{"formula": "Hf5ZnSb3", "sg": "P6_3/mcm, no. 193", "case": "neutral interstitial Zn (Zn_i), 36-atom supercell", "xc": "r²SCAN", "greatest distance moved by any host atom [Å]": 0.594}
{"formula": "Y5Sc3", "sg": "P4mm, no. 99", "case": "neutral interstitial Sc (Sc_i), 32-atom supercell", "xc": "r²SCAN", "greatest distance moved by any host atom [Å]": 2.227}